[WC] IrCo3 [P-6m2, #187], (0001) in-plane biaxial strain of +2%: net magnetic moment = 1.23 μB/atom